Q: What does mBEEF give for BaGaPd2 (space group No. 194)?
A: The density of states within about 0.2 eV of the Fermi energy is 0.455 states/eV per atom.

Q: What does r2SCAN+rVV10 give for an Au2LaNi(110) slab (space group No. 63) (11.5 Å film)?
A: The density of states within about 0.2 eV of the Fermi energy is 0.544 states/eV per atom.

Task: estimate the HISS result for a (11-20)-oriented slab of AlGa2Ni2 (about 8 Å thick (on the ordered crystal's own axes), with Si for the outermost Al).
Answer: density of states within about 0.2 eV of the Fermi energy 0.316 states/eV per atom

Q: What does r2SCAN+SOC give for a CuSn2(001) slab (space group No. 62) (5.9 Å film)?
A: The density of states within about 0.2 eV of the Fermi energy is 0.440 states/eV per atom.

Task: estimate the HSE06 hybrid DFT result for the (010) surface of W4Ni3 (space group Cm) (4.0 Å film) (remark: doubtful: the cell's symmetry or starting geometry may have kept it from a lower structure).
Answer: density of states within about 0.2 eV of the Fermi energy 0.623 states/eV per atom

Task: estimate the r2SCAN meta-GGA result for a Pd3PtTe8(10-10) slab (space group No. 164) (10.5 Å film).
Answer: density of states within about 0.2 eV of the Fermi energy 0.325 states/eV per atom

Q: What does SG4 give for NiAs-type NbS?
A: The density of states within about 0.2 eV of the Fermi energy is 0.677 states/eV per atom and the average Fermi velocity is 5.353 10⁵ m/s.

Task: estimate the TASK result for ThBrCl (space group P21/m) (remark: doubtful).
Answer: density of states within about 0.2 eV of the Fermi energy 0.408 states/eV per atom

Q: What does r2SCAN meta-GGA give for an As2CaFeNi(100) slab (space group No. 119) (6.0 Å film) (remark: not the ground state)?
A: The density of states within about 0.2 eV of the Fermi energy is 0.561 states/eV per atom, the spin polarization P close to the Fermi level is 3.60 % and the largest on-site spin moment is 2.813 μB.

Q: What does r2SCAN+rVV10 give for a NOSc2(110) slab (space group No. 15) (9.5 Å film)?
A: The density of states within about 0.2 eV of the Fermi energy is 0.311 states/eV per atom.

Task: estimate the r2SCAN meta-GGA result for an AgCa2Pd2(100) slab (space group No. 71) (4.5 Å film) (remark: doubtful).
Answer: density of states within about 0.2 eV of the Fermi energy 0.409 states/eV per atom

Q: What does DFT (PBEsol) give for a (10-10)-oriented slab of RhYZn (about 12 Å thick (on the ordered crystal's own axes))?
A: The density of states within about 0.2 eV of the Fermi energy is 0.410 states/eV per atom.

Q: What does r2SCAN+SOC give for an AgLaMgSi2(100) slab (space group No. 119) (4.2 Å film)?
A: The density of states within about 0.2 eV of the Fermi energy is 0.412 states/eV per atom.

Task: estimate the DFT (PBEsol) result for a Cu3Pt4(100) slab (space group No. 139) (5.4 Å film).
Answer: density of states within about 0.2 eV of the Fermi energy 1.033 states/eV per atom

Q: What does optB86b-vdW give for Ag4Al3 (space group No. 12)?
A: The density of states within about 0.2 eV of the Fermi energy is 0.294 states/eV per atom.

Q: What does r2SCAN meta-GGA give for a CGe2La2Mn2(010) slab (space group No. 12) (10.2 Å film)?
A: The density of states within about 0.2 eV of the Fermi energy is 0.601 states/eV per atom, the spin polarization P close to the Fermi level is 0.20 % and the largest on-site spin moment is 3.273 μB.

Task: estimate the DFT-LDA result for a 2D sheet of Hf2S3Te (space group No. 6) (1 layer).
Answer: density of states within about 0.2 eV of the Fermi energy 0.117 states/eV per atom

Q: What does HSE06 hybrid DFT give for the (101) surface of CaPd2Au4 (space group I4/mmm) (4.2 Å film) (remark: doubtful)?
A: The density of states within about 0.2 eV of the Fermi energy is 0.270 states/eV per atom.

Q: What does r2SCAN+rVV10 give for I3Ru (space group No. 148)?
A: The density of states within about 0.2 eV of the Fermi energy is 1.178 states/eV per atom.

Task: estimate the r2SCAN meta-GGA result for the (10-10) surface of ReB2-type RuB2 (space group P63/mmc) (10.0 Å film) (remark: doubtful).
Answer: density of states within about 0.2 eV of the Fermi energy 0.344 states/eV per atom

Q: What does r2SCAN+D3(BJ)-ATM give for a NbTa4Ti2(010) slab (space group No. 2) (18.3 Å film)?
A: The density of states within about 0.2 eV of the Fermi energy is 1.328 states/eV per atom.

Q: What does DFT-LDA give for a 2D sheet of Se4TeV (space group No. 12) (1 layer)?
A: The density of states within about 0.2 eV of the Fermi energy is 0.499 states/eV per atom, the spin polarization P close to the Fermi level is 90.84 % and the largest on-site spin moment is 1.168 μB.

Task: estimate the DFT (PBEsol) result for a CrHfN3Ti(11-20) slab (space group No. 156) (7.7 Å film) (remark: not the ground state).
Answer: density of states within about 0.2 eV of the Fermi energy 0.407 states/eV per atom, spin polarization P close to the Fermi level 4.60 % and largest on-site spin moment 2.203 μB

Q: What does DFT-LDA give for a (10-10)-oriented slab of CuPt2Si2Sr (about 11 Å thick (on the ordered crystal's own axes), with Pd for the outermost Pt) (remark: doubtful)?
A: The density of states within about 0.2 eV of the Fermi energy is 0.360 states/eV per atom.

Q: What does r2SCAN meta-GGA give for a (0001)-oriented slab of Ag3Mg (about 7 Å thick, with Zn for the outermost Ag) (remark: doubtful)?
A: The density of states within about 0.2 eV of the Fermi energy is 0.413 states/eV per atom.

Q: What does HSE03 give for an AuCMn2(11-20) slab (space group No. 166) (7.2 Å film)?
A: The density of states within about 0.2 eV of the Fermi energy is 0.355 states/eV per atom, the spin polarization P close to the Fermi level is -13.59 % and the largest on-site spin moment is 3.446 μB.

Q: What does DFT-LDA give for a (100)-oriented slab of FeIr2Pt (about 8 Å thick)?
A: The density of states within about 0.2 eV of the Fermi energy is 1.206 states/eV per atom, the spin polarization P close to the Fermi level is -13.30 % and the largest on-site spin moment is 3.061 μB.

Q: What does DFT-LDA give for the (110) surface of Mg4Au5Al (space group P4/mmm) (9.2 Å film)?
A: The density of states within about 0.2 eV of the Fermi energy is 0.317 states/eV per atom.

Q: What does DFT (PBEsol) give for HfInPtRh (space group No. 119)?
A: The density of states within about 0.2 eV of the Fermi energy is 0.324 states/eV per atom, the average Fermi velocity is 2.929 10⁵ m/s, the G_Hill is 66.24 GPa, the Hill Young's modulus EH is 178.3 GPa, the elastic stiffness coefficient c11 is 232.6 GPa and the elastic stiffness coefficient c12 is 160.1 GPa.

Task: estimate the MS0 result for the (001) surface of Ti3VC3 (space group Cmcm) (10.8 Å film).
Answer: density of states within about 0.2 eV of the Fermi energy 0.465 states/eV per atom

Q: What does SCAN+rVV10 give for an AlY3(111) slab (space group No. 221) (10.9 Å film)?
A: The density of states within about 0.2 eV of the Fermi energy is 1.309 states/eV per atom.

Q: What does DFT-LDA give for a Cd5HgO6(010) slab (space group No. 12) (15.0 Å film)?
A: The density of states within about 0.2 eV of the Fermi energy is 0.176 states/eV per atom.